isolated Ag adatom on Cu(110) under 3% biaxial compressive strain
functional: GGA-PBEsol
remark: the same calculation in r2SCAN+rVV10 missed its lab check on metal adatoms
adatom binding energy relative to the free atom (negative = bound): -2.982 eV

a single Na adatom on Ru(0001)
functional: RPBE
remark: the same calculation in r2SCAN+rVV10 missed its lab check on metal adatoms
adatom binding energy relative to the free atom (negative = bound): -2.104 eV